DFT results

Al2TeS2 (Cc) by DFT (r2SCAN) => ΔEf -1.0 eV atom⁻¹